DFT results

[DFT (PBEsol)] CrAlB3 in Cm (remark: doubtful): density of states within about 0.2 eV of the Fermi energy = 0.165 states/eV per atom
[r2SCAN meta-GGA] FeCo2 in P-6m2, (11-20) surface plane, 4.9 Å thick film: density of states within about 0.2 eV of the Fermi energy = 0.877 states/eV per atom, electron spin polarization in an energy window around E_F = -59.84 %, largest local spin magnetic moment μ_spin = 3.088 μ_B
[DFT (PBEsol)] rutile MoO2, (1 0 0) surface plane, 11.5 Å thick film: density of states within about 0.2 eV of the Fermi energy = 0.724 states/eV per atom, electron spin polarization in an energy window around E_F = 8.28 %, largest local spin magnetic moment μ_spin = 0.698 μ_B
[DFT-LDA] 3R-Nb2CS2, 2D sheet, 1 ML: density of states within about 0.2 eV of the Fermi energy = 0.286 states/eV per atom
[DFT (PBEsol)] CrTiHfN3 in I4mm, (110) surface, 4.3 Å film: density of states within about 0.2 eV of the Fermi energy = 0.391 states/eV per atom, electron spin polarization in an energy window around E_F = -12.94 %, largest local spin magnetic moment μ_spin = 1.447 μ_B
[DFT-LDA] LiRh2As in Fm-3m, (1 1 0) surface plane, 6.2 Å thick film: density of states within about 0.2 eV of the Fermi energy = 0.436 states/eV per atom
[DFT-LDA] TaSnSe4 in P2/m, 2D sheet, 2-layer-thick film: density of states within about 0.2 eV of the Fermi energy = 0.407 states/eV per atom
[revPBE] NiAs, (11-20)-oriented film, with a thickness of about 7 Å: density of states within about 0.2 eV of the Fermi energy = 0.629 states/eV per atom